DFT results

At the r²SCAN level, CsSb(AsO$_{4}$)$_{2}$ in P$\bar{3}$ shows a mean electron effective mass of 0.68 m_e.

At the r2SCAN+rVV10 level, AtI in Cmcm shows a mean electron effective mass of 0.97 m_e.